Computed values

[HSE06 hybrid DFT] HfZrN₂O (space group Cm, #8): computed energy gap = 2.90 eV
[DFT (PBEsol)] rock-salt ZnO (space group Fm-3m), (110) surface, 7.6 Å film: computed energy gap = 0.00 eV; vs lab value: bulk ZnO (adamantine, P63mc): band gap 3.3 eV (300 K)